DFT results

[GGA-PBEsol] ordered Hf₀.₈Zr₀.₂N (R-3m), (010) in-plane biaxial strain of +1%: c = 39.41 Å, calculated density = 12.56 g/cc, ⟨d_NN⟩ = 2.244 Å, smallest first-neighbour distance of hafnium = 2.223 Å, maximum distance from Hf to its first-shell neighbors = 2.276 Å, strain component in the direction normal to (010) = -0.662 %
[GGA-PBEsol] Os4GeSi3 (R3), +3% biaxial strain in the (11-20) plane: c = 8.616 Å, calculated density = 13.39 g/cc, ⟨d_NN⟩ = 2.395 Å, smallest first-neighbour distance of osmium = 2.375 Å, maximum distance from Os to its first-shell neighbors = 3.046 Å, strain component in the direction normal to (11-20) = -2.055 %
[GGA-PBEsol] LaYAu₂Bi₄ (P4mm), ε_[100] = -1%, uniaxial: c = 9.723 Å, calculated density = 11.62 g/cc, ⟨d_NN⟩ = 3.100 Å, smallest first-neighbour distance of bismuth = 2.939 Å, maximum distance from Bi to its first-shell neighbors = 3.902 Å, strain averaged over the two transverse directions = 0.377 %
[r²SCAN] YScAl2O6 (P-3m1), +2.4% biaxial strain in the (10-10) plane: c = 11.76 Å, calculated density = 4.161 g/cc, ⟨d_NN⟩ = 1.936 Å, smallest first-neighbour distance of yttrium = 2.231 Å, maximum distance from Y to its first-shell neighbors = 2.249 Å, strain component in the direction normal to (10-10) = -2.278 %
[GGA-PBEsol] ZnP₄ (P4₁2₁2), ε_[100] = -2.4%, uniaxial: c = 14.47 Å, calculated density = 3.578 g/cc, ⟨d_NN⟩ = 2.238 Å, smallest first-neighbour distance of zinc = 2.484 Å, maximum distance from Zn to its first-shell neighbors = 2.716 Å, strain averaged over the two transverse directions = 0.730 %; vs expt.: unstrained ZnP4 (P41212): a = 5.015, c = 14.54 Å
[GGA-PBE] Ti₂CdN₂ (P4mm) (remark: doubtful): c = 5.393 Å, avg. 1NN shell distance (Cd site) = 2.295 Å
[r²SCAN] Rb₂CsScF₆ (I4/m), (110) in-plane biaxial strain of -1.2%: c = 9.588 Å, calculated density = 3.798 g/cc, ⟨d_NN⟩ = 2.258 Å, smallest first-neighbour distance of rubidium = 2.827 Å, maximum distance from Rb to its first-shell neighbors = 2.851 Å, strain component in the direction normal to (110) = 1.265 %
[GGA-PBE] Li₂ScTaIr₄ (R-3m) (remark: doubtful): c = 21.35 Å